Computed values

With r²SCAN+rVV10, we obtain for an In atom (in CH3In; bonded to C, and to N and Ga of the surface) of reacted InMe3 (split into CH3In (on Ga and N), CH3 (on N) and CH3 (on Ga)) on bare, unpassivated (10-10) GaN (surface concentration Γ = 1.01 nm⁻²) (remark: other products may be lower) an In-C bond distance of 2.15 Å, a r(In_ads–N_surf) of 2.26 Å, a r(In_ads–Ga_surf) of 2.62 Å and a height above the topmost non-hydrogen atom of the adsorbate-free surface of 1.9 Å.

Calculations on an In atom (in CH3In; bonded to C, and to 3 Rh of the surface) of reacted InMe3 (split into CH3In (on Rh) and 2 × CH3 (on Rh)) on uncovered (111) face of rhodium (surface concentration Γ = 1.01 nm⁻²) with r²SCAN+rVV10 (remark: other products may be lower) yield an In-C bond distance of 2.15 Å, a length of the shortest bond from indium to surface rhodium of 2.64 Å, a max. In-Rh bond length (adsorbate-substrate) of 2.69 Å and a height above the topmost non-hydrogen atom of the adsorbate-free surface of 2.2 Å.